We ran GGA-PBEsol on Mg2CaAs2 (No. 164) ((0001) in-plane biaxial strain of +0.75%) and found that its strain energy is 0.964 meV atom⁻¹ and its mean biaxial stress (tension positive) is 0.918 GPa.
We ran rVV10 on KTaO3 (Pm-3m) (-1.5% uniaxial strain along [001]) and found that its strain energy is 3.913 meV atom⁻¹ and its σ_uniaxial (tensile > 0) is -6.382 GPa.
When ordered Sc0.5Ga0.5N (No. 166) (+1% biaxial strain in (0001), no Poisson relaxation) is calculated with GGA-PBE, the strain energy is 3.377 meV atom⁻¹ and the mean biaxial stress (tension positive) is 4.965 GPa.
When ordered Sc0.5Al0.5N (No. 156) ((0001) in-plane biaxial strain of -1.2%) is calculated with LDA, the strain energy is 2.092 meV atom⁻¹ and the mean biaxial stress (tension positive) is -2.395 GPa.
We ran EAM (force field) on Au (No. 225) (+3% biaxial strain in (110), no Poisson relaxation) and found that its strain energy is 30.92 meV atom⁻¹ and its mean biaxial stress (tension positive) is 8.971 GPa.
When cassiterite (SnO2) ((001) in-plane biaxial strain of -2%) is calculated with AM05+SOC, the strain energy is 9.629 meV atom⁻¹ and the mean biaxial stress (tension positive) is -6.167 GPa.
We ran MACE-MPA-0 (machine-learned potential) on GaTi2 (No. 194) ((0001) in-plane biaxial strain of -1.5%) and found that its strain energy is 7.770 meV atom⁻¹ and its mean biaxial stress (tension positive) is -5.267 GPa.
We ran BLYP on α-AlF3 (+3% biaxial strain in (0001), no Poisson relaxation) (remark: doubtful) and found that its strain energy is 12.91 meV atom⁻¹ and its mean biaxial stress (tension positive) is 6.224 GPa.
We ran MEAM (force field) on 2H-AlN ((0001) in-plane biaxial strain of -2%) and found that its strain energy is 9.765 meV atom⁻¹ and its mean biaxial stress (tension positive) is -7.745 GPa.
We ran MACE-MPA-0 (machine-learned potential) on ordered In0.5Al0.5P (No. 156) ((0001) in-plane biaxial strain of -3%) and found that its strain energy is 23.84 meV atom⁻¹ and its mean biaxial stress (tension positive) is -5.564 GPa.
We ran GGA-PBE on galena (PbS) ((001) in-plane biaxial strain of +1%) and found that its strain energy is 2.126 meV atom⁻¹ and its mean biaxial stress (tension positive) is 1.285 GPa.
We ran PET-MAD-S 1.6 (machine-learned potential) on AlBNP (No. 156) ((0001) in-plane biaxial strain of +0.8%) and found that its strain energy is 1.867 meV atom⁻¹ and its mean biaxial stress (tension positive) is 3.217 GPa.
We ran vdW-DF-C09 on HfSiC2 (No. 115) ((001) in-plane biaxial strain of +0.75%) and found that its strain energy is 1.227 meV atom⁻¹ and its mean biaxial stress (tension positive) is 1.935 GPa.
When Li2CuSb (F-43m) (-1% uniaxial strain along [111]) is calculated with PET-OMat-S (machine-learned potential), the strain energy is 0.593 meV atom⁻¹ and the σ_uniaxial (tensile > 0) is -1.226 GPa.
When argutite (GeO2) ((001) in-plane biaxial strain of -0.75%) is calculated with rigid-ion Morse (force field), the strain energy is 1.700 meV atom⁻¹ and the mean biaxial stress (tension positive) is -3.925 GPa.
We ran GFN1-xTB (tight binding) on Al3PAs2 (No. 156) ((10-10) in-plane biaxial strain of +2%) and found that its strain energy is 6.360 meV atom⁻¹ and its mean biaxial stress (tension positive) is 2.317 GPa.
We ran PET-MAD-S 1.6+D3(BJ) (machine-learned potential) on cubic BP ([001] axis strained uniaxially by +1.6%) and found that its strain energy is 2.840 meV atom⁻¹ and its σ_uniaxial (tensile > 0) is 4.899 GPa.
We ran PET-MAD-S 1.6+D3(BJ) (machine-learned potential) on Cs2PbCl6 (Fm-3m) (-2.4% biaxial strain in the (001) plane) and found that its strain energy is 2.953 meV atom⁻¹ and its mean biaxial stress (tension positive) is -0.667 GPa.
We ran GFN1-xTB (tight binding) on fcc Cu (+2.25% biaxial strain in (001), no Poisson relaxation) and found that its strain energy is 6.375 meV atom⁻¹ and its mean biaxial stress (tension positive) is 3.007 GPa.
We ran RPBE on cubic BaF2 ((111) in-plane biaxial strain of -2%) and found that its strain energy is 4.540 meV atom⁻¹ and its mean biaxial stress (tension positive) is -1.790 GPa.
When antifluorite Na2Se ((111) in-plane biaxial strain of +0.5%) is calculated with RPBE, the strain energy is 0.231 meV atom⁻¹ and the mean biaxial stress (tension positive) is 0.245 GPa.
We ran GGA-PBEsol on LiKTe (No. 129) (+2% axial strain along [001] at fixed cross-section) and found that its strain energy is 0.747 meV atom⁻¹ and its σ_uniaxial (tensile > 0) is 0.599 GPa.
We ran PBEsol+D3(BJ) on AlBAs2 (No. 160) (+1.6% biaxial strain in (0001), no Poisson relaxation) and found that its strain energy is 5.461 meV atom⁻¹ and its mean biaxial stress (tension positive) is 3.147 GPa.
When tetragonal PbTiO3 (P4mm) (-2.4% biaxial strain in the (001) plane) is calculated with LDA, the strain energy is 6.993 meV atom⁻¹ and the mean biaxial stress (tension positive) is -3.289 GPa.
When TiSi2C3 (No. 156) ((0001) in-plane biaxial strain of +1.5%) is calculated with PET-OMat-S (machine-learned potential), the strain energy is 6.688 meV atom⁻¹ and the mean biaxial stress (tension positive) is 6.065 GPa.
We ran GGA-PBE on beta-Li3Sb ([110] axis strained uniaxially by -1.6%) and found that its strain energy is 0.853 meV atom⁻¹ and its σ_uniaxial (tensile > 0) is -0.969 GPa.
We ran PET-MAD-S 1.6 (machine-learned potential) on ordered Mg0.5Zn0.5O (No. 160) (+1.5% biaxial strain in (0001), no Poisson relaxation) and found that its strain energy is 5.360 meV atom⁻¹ and its mean biaxial stress (tension positive) is 4.641 GPa.
When Ruddlesden-Popper TiSr2O4 ((001) in-plane biaxial strain of -1%) is calculated with rigid-ion Morse (force field), the strain energy is 1.713 meV atom⁻¹ and the mean biaxial stress (tension positive) is -2.024 GPa.
We ran MEAM (force field) on alpha-Ti ((0001) in-plane biaxial strain of -2.4%) and found that its strain energy is 13.18 meV atom⁻¹ and its mean biaxial stress (tension positive) is -5.247 GPa.
When 2H-SiC (P63mc) (-0.8% biaxial strain in the (11-20) plane) is calculated with PBE+D4, the strain energy is 2.384 meV atom⁻¹ and the mean biaxial stress (tension positive) is -4.533 GPa.
We ran GFN1-xTB (tight binding) on GaAl2P3 (I-4m2) (+1.6% uniaxial strain along [001]) and found that its strain energy is 1.176 meV atom⁻¹ and its σ_uniaxial (tensile > 0) is 1.103 GPa.
When zinc-blende Si0.5Ge0.5 ((001) in-plane biaxial strain of -1%) is calculated with Tersoff (force field), the strain energy is 2.065 meV atom⁻¹ and the mean biaxial stress (tension positive) is -1.570 GPa.